According to BLYP, a tin substitutional on silicon (Sn_{Si}) in a sheet of SiTe2 (sublattice concentration 1/8) (remark: doubtful: it includes the strain energy of another functional's geometry) has a substitution energy of -0.10 eV. According to DFT (r2SCAN), an antimony substitutional on germanium (Sb_{Ge}) in willemite-type Zn2GeO4 (sublattice concentration 1/6) (remark: doubtful) has a substitution energy of 2.86 eV. At the WC level, a nitrogen substitutional on carbon (N_{C}) (site 2 of 2) in TiMoC (R3m) (sublattice concentration 1/8) (remark: doubtful: it includes the strain energy of another functional's geometry) shows a substitution energy of -1.80 eV. According to SevenNet-0 (machine-learned potential), a manganese substitutional on iron (Mn_{Fe}) in ScFe4Ga (F-43m) (sublattice concentration 1/16) has a substitution energy of 0.21 eV. At the r2SCAN+rVV10 level, Tl substituting for Al in delafossite CuAlO2 (R-3m) (1 in 16) (remark: doubtful: it includes the strain energy of another functional's geometry) shows a substitution energy of 8.35 eV. At the optB88-vdW level, Al substituting for Si in B20 NiSi (P213) (1 in 16) (remark: doubtful: it includes the strain energy of another functional's geometry) shows a substitution energy of -1.19 eV. According to DFT (PBEsol), a chromium substitutional on palladium (Cr_{Pd}) in PdSnF6 (P-31c) (sublattice concentration 1/6) has a substitution energy of -7.37 eV. At the DFT (PBEsol) level, an antimony substitutional on silicon (Sb_{Si}) in ZnSiO3 ilmenite (sublattice concentration 1/8) shows a substitution energy of 6.41 eV. According to DFT (PBEsol), a tungsten substitutional on molybdenum (W_{Mo}) in MoRu5 (Amm2) (sublattice concentration 1/6) has a substitution energy of 0.01 eV. At the DFT (PBEsol) level, an iron substitutional on nickel (Fe_{Ni}) (site 3 of 3) in Ca2IrNi4Sb3 (C222) (sublattice concentration 1/12) shows a substitution energy of 0.28 eV. At the SevenNet-0 (machine-learned potential) level, a phosphorus substitutional on selenium (P_{Se}) (next to 3 Mo) in TiMo3Se6Te2 (Imm2) (sublattice concentration 1/12) (remark: doubtful: it includes the strain energy of another functional's geometry) shows a substitution energy of 0.69 eV. According to hybrid DFT (HSE06), Sr substituting for Mg in MgVO2 (C2/m) (1 in 8) (remark: doubtful: it includes the strain energy of another functional's geometry) has a substitution energy of 2.16 eV. At the PET-OMAD-S (machine-learned potential) level, a sodium substitutional on silicon (Na_{Si}) in TaSi2 (P3_112) (sublattice concentration 1/18) shows a substitution energy of 2.99 eV. At the MACE-MPA-0 (machine-learned potential) level, S substituting for P (site 1 of 3) in Ca2Ir3RhP4 (C222) (1 in 12) shows a substitution energy of 0.58 eV. At the hybrid DFT (HSE06) level, a copper substitutional on gold (Cu_{Au}) in Sr8RhAu2 (C2/m) (sublattice concentration 1/6) shows a substitution energy of 1.60 eV. At the DFT (PBEsol) level, a beryllium substitutional on gallium (Be_{Ga}) (site 2 of 3) in InGa5PAs5 (P2) (sublattice concentration 1/10) shows a substitution energy of 0.63 eV.